WC gives Zr6AuBi2 (space group P31m) a D(E) averaged from about 0.4 eV below to about 0.4 eV above E_F of 0.777 states/eV per atom.
PBEsol predicts that As substituting for Si in Ti3Si (space group Cmcm) (1 in 8) has a D(E) averaged from about 0.4 eV below to about 0.4 eV above E_F of 1.075 states/eV per atom.
r2SCAN gives Nb incorporated on the vanadium sublattice in TiV2Co9 (space group P4/mmm) (1 in 8) a D(E) averaged from about 0.4 eV below to about 0.4 eV above E_F of 0.908 states/eV per atom.
r2SCAN predicts that Fe incorporated on the Cu sublattice in BaYCuNiO5 (space group P4mm) (1 in 4) has a D(E) averaged from about 0.4 eV below to about 0.4 eV above E_F of 0.192 states/eV per atom, a spin polarization near E_F of 72.34 %, a total magnetic moment per cell of 9 μ_B and a highest spin moment of any atom of 3.572 μ_B.